Computed values

Q: What does r²SCAN give for an In atom (with a share of the trapped electrons; neighbours O at 2.10, 2.21, 2.34 and 2.41 Å; nearest metal In at 2.98 Å; 2.09 Å from the defect) at an O vacancy with one H 4.1 Å away (charge -1; as H on metal; the missing O was bonded to 2 Ga and 1 Zn; the metals nearest to the vacant site are In at 2.0 Å, In at 2.1 Å, In at 2.4 Å, Ga at 2.8 Å and Ga at 3.5 Å) in a-InGaZnO<sub>4</sub> (remark: such values missed their lab check, which had only other elements; a learned potential made the glass; it may ionize in a larger cell; metals trap two of the electrons, and in HSE06 such forms are almost never as stable as charge +1; the sign means little, as η is near 1)?
A: The indium-115 quadrupolar coupling C_Q is 396 MHz and the EFG asymmetry parameter η is 0.93.